r²SCAN with HSE06 band edges run on In2S3 (I4_1/amd), vacant indium site, 8e site, x = 0, y = 0.25, z = 0.2, in the growth limit that most favours the defect finished: formation energy at the VBM for charge state +3 = -0.81 eV, formation energy at the VBM for charge state +2 = 0.23 eV, formation energy at the VBM for charge state +1 = 0.81 eV, formation energy at the VBM for charge state 0 = 2.18 eV, formation energy at the VBM for charge state -1 = 3.48 eV, formation energy at the VBM for charge state -3 = 5.42 eV
r²SCAN with HSE06 band edges run on MgAs4 (P41212), C on As's site, site 8b at 0.07 0.68 0.8 finished: number of singly occupied orbitals in the +1 charge state = 0.00, number of singly occupied orbitals in the 0 charge state = 1, number of singly occupied orbitals in the -1 charge state = 0.00
r²SCAN run on Mg2CrRh5B2 (P4/mbm), (001) surface, ending in half a plane of Mg2CrB2 over 5 Rh finished: work function Φ = 3.8 eV
r²SCAN+rVV10 run on Sn0.952W0.048S2 (P-3m1), random substitutional alloy finished: mean absolute spin magnetic moment within W atomic spheres = 0.94 μB
r²SCAN+rVV10 run on (100)-oriented Ba3GaO surface (Pnma), terminated by Ba over BaGaO finished: surface energy per unit area = 0.5 J/m^2
r²SCAN with HSE06 band edges run on BaHfN2 (P4/nmm), carbon substituting for nitrogen, at (0.75, 0.25, 0) on Wyckoff site 2a, growth optimized to form this defect (remark: further charges may be stable) finished: formation energy at the VBM for charge state +1 = 2.67 eV, formation energy at the VBM for charge state -1 = 2.68 eV
HSE run on (010)-oriented Cd3Se2S surface (Cc), terminated by Cd2SeS over Cd2SeS, from the bulk band edges finished: conduction band minimum below the vacuum level = 4.7 eV
r²SCAN+rVV10 run on MnTaS4 (C2/m) finished: net magnetization = 0.38 T, spin polarization at the Fermi level = 49 %
r²SCAN run on (0001)-oriented Sr2H3I surface (P-3m1), terminated by half a layer of I over Sr finished: displacement of surface iodine atoms away from the middle of the slab = -0.12 angstrom
r²SCAN run on Ir3Sn7 (Im-3m), (110) surface, ending in half a plane of Sn over Ir finished: displacement of surface tin atoms away from the middle of the slab = -0.06 angstrom
HSE run on (001)-oriented NbN surface (I4_1md), terminated by N over Nb, from the bulk band edges finished: conduction band minimum below the vacuum level = 4.7 eV
r²SCAN run on polar orthorhombic HfO2, diffusion of oxygen-site carbon via oxygen vacancies, q = 0 finished: E_mig along [0 0 1] = 1.52 eV, highest transition-state energy among solute hops = 1.46 eV, upper limit of the migration energy within the (0 1 0) plane = 1.90 eV, upper-bound estimate of the three-dimensional migration energy barrier = 2.04 eV